MoS8V2W in P-6m2 / PBE / net magnetic moment 0.13 μB/atom
HfS4Zr in P-3m1 / GW (G0W0 from PBE) / calculated band gap 1.54 eV
CdHgS2 in P-4m2, -2.25% biaxial strain in the (001) plane, other dimensions held / Stillinger-Weber (force field) / energy relative to the unstrained cell 12.00 meV/atom / mean in-plane stress, positive in tension -3.553 GPa
O4SiSn in P21, +3.6% shear strain between [100] and [010] / RPBE (remark: doubtful) / hole mass (harmonic mean over directions) 4.535 m_e